Simulation summary

[r2SCAN] As1 Ca1 H1 O5 Zn1 (space group P2_12_12_1, #19): bulk modulus K = 96 GPa
[HSE06 with spin-orbit coupling] In4 O9 Sc2 (space group P-3c1, #165): signed inversion gap at the HSE06 level (positive if normal, negative if inverted) = 4.18 eV, bandgap calculated using HSE06 with SOC = 4.06 eV, topologically nontrivial band gap calculated with HSE06 = 0.00 eV
[r2SCAN] In5 Y3 (space group Cmcm, #63): mean atomic volume = 25.8 Å^3/atom
[r2SCAN+rVV10, at 300 K with vibrations] Sb3 Sc4 Te1 (space group Pm-3m, #221): phonon-corrected volume V at 300 K from the r2SCAN meta-GGA = 25.36 Å^3/atom
[HSE06] In1 S3 Si1 (space group R-3, #148): calculated VBM–CBM gap = 2.21 eV
[Boltzmann equation in the hybrid HSE06] Ag1 Hf2 N1 (space group P6_3/mmc, #194), temperature: 300 (remark: without scattering by electrons; metallic, and in good metals electrons carry most of the heat; the lattice part leaves out scattering by electrons, so may be too high): directionally averaged HSE06 κL at 300 K = 7.91 W/m-K, lowest principal lattice thermal conductivity (LTC) at 300 K from an HSE06 phonon BTE calculation = 3.90 W/m-K, highest-to-lowest directional ratio of lattice thermal conductivity κl at 300 K obtained by solving the BTE with HSE06 = 2.54
[Meep, on r2SCAN with the gap of HSE06] Al2 Ge1 S1 (space group I-42d, #122): wire-grid extinction ratio (ER) at λ = 193 nm = 20.2 dB, wire-grid transmittance T at λ = 193 nm = 31 %
[HSE06] B2 Ba1 F8 (space group C2/m, #12): calculated VBM–CBM gap = 10.76 eV
[a photodiode's simulation (drift-diffusion, with HSE06's gap and AMSET on r2SCAN's bands)] Sb2S3 (space group P21/c): photodiode cut-off frequency = 1.39 GHz, product of 3 dB bandwidth and QE = 1.39 GHz, saturation photocurrent density = 120.1 A/cm², QE (λ = 355 nm) = 100 %
[a model fitted to full electron-phonon transport (PBEsol, on bands fitted to HSE06's)] Nb1 O3 Rb1 (space group P4mm, #99): peak directionally averaged thermoelectric power factor for electrons, predicted by a model fit to full matrix elements = 4.1 μW/(cm K²)
[r2SCAN+rVV10] Ga1 I1 S1 (space group I4_1/a, #88): bulk modulus K = 13 GPa
[G0W0 from r2SCAN] ScGeTe3 (space group P21/m): hot-electron lifetime at 2 eV (G0W0) = 8.7 fs, G0W0 electron inelastic mean free path at 2 eV = 1.4 nm, G0W0 electron inelastic mean free path at 5 eV = 0.5 nm, G0W0 hole lifetime at 2 eV = 2.7 fs, hole IMFP at 2 eV (G0W0) = 0.8 nm